Simulation summary

formula & symmetry & functional & remark & result \\
\hline
O6Ra2TaYb & Fm-3m & r2SCAN shifted to the HSE06 gap & - & energy at which direct absorption first reaches 10 per micrometre 4.87 eV; optical absorption coefficient for vertical transitions at a wavelength of 589 nm 0.00 per μm; ideal solar conversion efficiency of a 0.5 micron thick PV cell without phonon-assisted absorption 0.0 % \\
Ba3IrO6Y & R-3c & r2SCAN & - & r2SCAN band gap without spin-orbit coupling 2.42 eV \\
C2OZr6 & Pnnm & r2SCAN & metallic, and in good metals electrons carry most of the heat & ratio of bulk to shear moduli (K/G) 2.15; longitudinal elastic wave velocity (vl) 6.16 km s⁻¹; shear wave velocity 3.30 km s⁻¹; Debye sound velocity vD 3.69 km s⁻¹; Debye temperature 429 K; minimum lattice contribution to the thermal conductivity 1.1 W/(m K) \\
CuFe2Ni & Pmmm & r2SCAN & - & NN Fe–Fe separation 2.44 Å; shortest Ni–Cu bond length 2.49 Å \\
Sc3NiZn8 & R3m & r2SCAN & - & number of electrons in occupied 3d states per Sc atom 2.2; occupied Sc 3d band centre relative to EF -1.70 eV; number of electrons in occupied 3d states per Ni atom 9.0; occupied Ni 3d band centre relative to EF -1.64 eV; number of electrons in occupied 3d states per Zn atom 10; occupied Zn 3d band centre relative to EF -7.68 eV \\
Ca5Ni3 & I4/mcm & r2SCAN & - & ΔHf 0.00 eV/atom \\
ZnMnN & Cm & r2SCAN & - & average Bader volume of Zn 14.7 Å³; average Bader volume of Mn 9.7 Å³; average Bader volume of N 11.1 Å³ \\
Ga5InZn & P4/mmm & r2SCAN & - & ΔHf 0.11 eV/atom \\